Simulation summary

r2SCAN gives Sr2NiZn7 (P-4m2) an unscreened Drude plasma frequency ħω_p of 5.24 eV, a minimum unscreened ħω_p over polarizations of 3.83 eV, a lowest plasmon frequency of 10.92 eV, a negative of the ratio of the real to the imaginary part of the permittivity at 633 nm of 0.93, an αs (opaque sample) of 28 % and a fraction of daylight transmitted by a 10-nm-thick film of 31 %.
r2SCAN predicts that cubic Ho3Ga5O12 (Ia-3d, cubic) (remark: 4f levels left out) has a distance to the convex hull of 0.0 meV atom⁻¹ and a calculated density of 7.51 g/cc.
r2SCAN shifted to the HSE06 gap gives rhombohedral Cd2ZnTeO6 (R3, rhombohedral) a refractive index at 589 nm (E ⊥ c) of 2.09 and a refractive index n in the crystallographic c direction at λ = 589 nm of 2.06.
r2SCAN predicts that tetragonal AuTl2 (I4/mcm, tetragonal) has an ωp of 5.24 eV, an RMS Fermi velocity of 9.00 ×10⁵ m/s, a bulk resistivity × electron mean free path of 17.4 ×10⁻¹⁶ Ω m², a lowest plasma frequency ωp of 4.56 eV, a highest plasma frequency ωp in any direction of 5.55 eV and a best-axis ρλ of 16.0 ×10⁻¹⁶ Ω m².
r2SCAN+U predicts that CsPu(PO4)2 (P-3) has a number of electrons in occupied 3p states per P atom of 1.0, a phosphorus 3p band centre (filled states only, valence band top at zero) of -4.84 eV, a number of electrons in occupied 2p states per O atom of 4.9 and an oxygen 2p band centre (filled states only, valence band top at zero) of -2.70 eV.
r2SCAN+rVV10 gives Y2RhBi (P21/m) a rigidity modulus of 33.4 GPa, a tensile modulus of 87.7 GPa, a lateral contraction ratio ν of 0.31, a calculated density of 8.08 g/cc, a bulk modulus of 74.8 GPa and an A^U of 1.7.
r2SCAN+U predicts that triclinic La3CrTi3O12 (P1, triclinic) has a conduction-band density-of-states effective mass of 2.6 m_0, an electron effective density of states (Nc) at 300 K of 1e+20 cm⁻³, an energy separation to the next conduction band of the same spin of 0.22 eV, a hole effective mass mh* of 11 m_0, a valence-band density-of-states effective mass of 15 m_0 and a VB effective density of states at 300 K of 1.5e+21 cm⁻³.
r2SCAN+rVV10 gives TaVS4 (P2/m) an ωp of 1.94 eV, an RMS Fermi velocity of 3.02 ×10⁵ m/s, a bulk resistivity × electron mean free path of 42.9 ×10⁻¹⁶ Ω m², a lowest plasma frequency ωp of 0.53 eV, a highest plasma frequency ωp in any direction of 3.12 eV and a best-axis ρλ of 17.5 ×10⁻¹⁶ Ω m².
r2SCAN gives trigonal Ba3Bi2InO9 (P-3m1, trigonal) an unscreened Drude plasma frequency ħω_p of 2.68 eV, a minimum unscreened ħω_p over polarizations of 1.76 eV, a lowest plasmon frequency of 1.33 eV, a threshold photon energy ħω_ib for interband absorption of 2.61 eV, a width of the transparency window above the plasmon of 1.28 eV and an αs (opaque sample) of 73 %.
r2SCAN gives Li2RaSiS4 (I-42m) a volume per atom of 23 Å³ per atom.
r2SCAN+rVV10 predicts that monoclinic K4Tl3Cl8 (C2/m, monoclinic) has an ωp of 1.66 eV, an RMS Fermi velocity of 2.33 ×10⁵ m/s, a bulk resistivity × electron mean free path of 63.3 ×10⁻¹⁶ Ω m², a lowest plasma frequency ωp of 1.25 eV, a highest plasma frequency ωp in any direction of 1.93 eV and a best-axis ρλ of 45.9 ×10⁻¹⁶ Ω m².
r2SCAN+U+rVV10 gives tetragonal (NH4)2MnCl4·2H2O (I-42m, tetragonal) an electron effective mass m* of 0.42 m_0.
r2SCAN predicts that cubic HfZrW4 (F-43m, cubic) has a volume per atom of 18 Å³ per atom.
r2SCAN predicts that orthorhombic La2Ir5Zn5 (Pmmm, orthorhombic) has a density of states at the Fermi level with spin-orbit coupling of 0.63 per eV per atom and a SOC-corrected cohesive energy of 4.45 eV atom⁻¹.
r2SCAN predicts that tetragonal Pd4Cu4Au (I4/mmm, tetragonal) has a Cu quadrupolar coupling constant CQ (absolute value) of 6.25 MHz and a position of the highest-frequency peak in the copper NQR spectrum of 3.21 MHz.
HSE06 predicts that monoclinic Ba2SnAsP (P2_1/m, monoclinic) has a calculated direct gap Eg^dir of 0.56 eV, a bandgap calculated with spin–orbit coupling (SOC) of 0.43 eV and a calculated min. direct gap (incl. SOC) of 0.55 eV.
r2SCAN+rVV10 predicts that hexagonal Cd(OH)Cl (P6_3mc, hexagonal) has a conduction-band density-of-states effective mass of 0.32 m_0, an electron effective density of states (Nc) at 300 K of 4.6e+18 cm⁻³, an E_CB2 − E_CB1 of 1.97 eV, a hole effective mass mh* of 2.2 m_0, a valence-band density-of-states effective mass of 8.5 m_0 and a VB effective density of states at 300 K of 6.3e+20 cm⁻³.
r2SCAN+rVV10 gives KNbPSe5 (C2/m) a me* along b of 0.92 m_0, an electron effective mass at 7° from [10−1] of 1.0 m_0 and an electron effective mass at 25° from the normal to the ab plane of 5.5 m_0.
r2SCAN predicts that tetragonal YTaRh2 (P4/mmm, tetragonal) has a bulk modulus B0 of 151 GPa.
r2SCAN gives monoclinic BaVN3 (P2_1/m, monoclinic) an αs (opaque sample) of 64 %, a fraction of daylight transmitted by a 10-nm-thick film of 45 %, a hyperbolic bandwidth of 0.00 eV and an absorptive part ε2 of the interband dielectric function averaged from 800 to 2500 nm of 6.5.
r2SCAN+rVV10 predicts that monoclinic K3Tm2BiSe6 (C2/m, monoclinic) has a dNN(Tm–Se) of 2.84 Å, a dNN(Bi–Se) of 2.94 Å and a dNN(K–Se) of 3.21 Å.
r2SCAN+rVV10 predicts that LiCl2 (P-1) has a ΔE(VB1–VB2) of 0.15 eV.
r2SCAN predicts that trigonal Sc4CNS2 (P-3m1, trigonal) has a bulk modulus B0 of 141 GPa.
HSE06 predicts that orthorhombic Al5O3N3 (Pmm2, orthorhombic) has a calculated E_gap of 5.0 eV.
r2SCAN+rVV10 gives monoclinic C8H12Cl3N5Os (C2/c, monoclinic) an electron effective mass at 2° from [10−1] of 1.9 m_0 and an electron effective mass at 10° from [101] of 39 m_0.
r2SCAN gives Cu2Au6Zn (P42/mnm) a CIELAB lightness L* of 85, a redness (a*) of 6, a CIELAB b* (+ yellow, − blue) of 18 and a CIELAB chroma of 19.
r2SCAN+rVV10 predicts that SrAuCrTe3 (P21/m) has a stiffness coefficient c44 of 22.1 GPa, a stiffness coefficient c55 of 17.3 GPa, a stiffness coefficient c66 of 35.1 GPa, a stiffness coefficient c15 of -5.7 GPa, a stiffness coefficient c25 of -3.2 GPa and a stiffness coefficient c35 of 8.5 GPa.
r2SCAN gives Pd3AgB (Amm2) an Ag-site Vzz of 3.10 ×10²¹ V/m², an asymmetry parameter η of the Ag EFG tensor of 0.25, a B-site Vzz of 0.29 ×10²¹ V/m², an asymmetry parameter η of the B EFG tensor of 0.75, a B quadrupolar coupling constant CQ (absolute value) of 0.284 MHz and a position of the highest-frequency peak in the boron NQR spectrum of 0.155 MHz.
r2SCAN+U predicts that trigonal MnBPO4(OH)2 (P3_221, trigonal) has a rigidity modulus of 42.4 GPa, a tensile modulus of 110 GPa, a lateral contraction ratio ν of 0.29, a calculated density of 3.03 g/cc, a bulk modulus of 88.7 GPa and an A^U of 0.15.
r2SCAN predicts that rhombohedral Zr2Ti3Rh (R-3m, rhombohedral) has a Zr-site Vzz of 6.58 ×10²¹ V/m², an asymmetry parameter η of the Zr EFG tensor of 0.00, a Zr quadrupolar coupling constant CQ (absolute value) of 28.0 MHz, a position of the highest-frequency peak in the zirconium NQR spectrum of 8.40 MHz, a Ti-site Vzz of -1.77 ×10²¹ V/m² and an asymmetry parameter η of the Ti EFG tensor of 0.84.
r2SCAN predicts that tetragonal VFe5Si4 (P4/mmm, tetragonal) has a dNN(Fe–Si) of 2.35 Å and a dNN(V–Fe) of 2.48 Å.
r2SCAN predicts that tetragonal Sr2MgIr3Ga4 (P-4m2, tetragonal) has a stiffness coefficient c11 of 126 GPa, a stiffness coefficient c12 of 75.2 GPa, a stiffness coefficient c13 of 92.4 GPa, a stiffness coefficient c33 of 133 GPa, a stiffness coefficient c44 of 40.5 GPa and a stiffness coefficient c66 of 28.9 GPa.